DFT results

1. H4FeMnO4 in P2/m: DFT-HSE06 (remark: not the ground state) theoretical band-gap energy 2.48 eV
2. ordered Ge0.5Si0.5O2(010) in Cmmm, 9.2 Å slab: DFT-r2SCAN theoretical band-gap energy 2.71 eV
3. CdCuGe(010) in Ima2, 12.7 Å slab: DFT-PBEsol theoretical band-gap energy 0.00 eV
4. 2H-Si0.5Ge0.5: DFT-HSE06 theoretical band-gap energy 1.02 eV; vs experiment: Si0.5Ge0.5 (alloy, amorphous): optical gap 1.45 eV (film, hydrogenated a-Si,Ge:H, about 50 at.% Ge, glow discharge, Tauc plot)
5. SnZnTe2 in R3m: HSE06@PBE theoretical band-gap energy 0.25 eV
6. ZnSiN2 in R-3m, (11-20) surface, 8.5 Å film: HSE06@PBE theoretical band-gap energy 2.50 eV
7. Al2AsN in P4/mmm: r2SCAN+rVV10 theoretical band-gap energy 0.00 eV
8. Al2NP(10-10) in R-3m, 4.6 Å slab: PBE+D3(BJ) theoretical band-gap energy 0.00 eV
9. 3R-molybdenum disulfide, freestanding sheet, thickness of 2 layers: DFT (LDA) theoretical band-gap energy 1.14 eV
10. ordered Sn0.0625Ge0.0625Si0.875 in Cm: GLLB-SC theoretical band-gap energy 0.63 eV
11. ordered Ta0.5Nb0.5(110) in Pm-3m, 11.6 Å slab: WC theoretical band-gap energy 0.00 eV
12. CuPt-ordered InP0.5As0.5(11-20), 8.4 Å slab: DFT-HSE06 theoretical band-gap energy 1.73 eV